Simulation summary

At the r2SCAN level, amorphous SiO2/largely crystalline HfO2 with a mixed oxide layer of 75% Ce and 25% Eu (remark: a learned potential made the glass) shows a gate threshold voltage shift of -0.483 V, a thickness added by the inserted layer of 2.936 angstrom and an energy per cation with respect to the bulk crystalline oxide of 0.378 eV.

According to r2SCAN, amorphous SiO2/largely crystalline HfO2 with a mixed oxide layer of 75% Ho and 25% Ce (remark: a learned potential made the glass) has a gate threshold voltage shift of -0.411 V, a thickness added by the inserted layer of 2.607 angstrom and an energy per cation with respect to the bulk crystalline oxide of 0.070 eV.

According to r2SCAN, amorphous SiO2/largely crystalline HfO2 with a mixed oxide layer of 75% Zr and 25% La (remark: a learned potential made the glass) has a gate threshold voltage shift of -0.254 V, a thickness added by the inserted layer of 2.717 angstrom and an energy per cation with respect to the bulk crystalline oxide of 0.102 eV.

At the r2SCAN level, amorphous SiO2/largely crystalline HfO2 with an oxide layer of 75% Sr and 25% Y (remark: a learned potential made the glass) shows a gate threshold voltage shift of -1.021 V, a thickness added by the inserted layer of 2.497 angstrom and an energy per cation with respect to the bulk crystalline oxide of -0.836 eV.